Simulation summary

## rhombohedral BAsO₃ (R3)
the RPA on formation and cohesion (on r2SCAN's orbitals) results
ΔEf^RPA: -1.89 eV per atom
RPA cohesive energy: 5.04 eV per atom

## monoclinic Y₃In₅S₁₂ (P2/c)
r²SCAN results
crystallographic density Dx: 3.71 g/cc
signed distance to the hull of all other phases (positive above): 126 meV/atom
cohesive energy: 4.25 eV per atom